MgLi2SiTe4 in I-42m, -1% uniaxial strain along [100] / r²SCAN+SOC / energy relative to the unstrained cell 0.213 meV/atom / uniaxial stress, positive in tension -0.221 GPa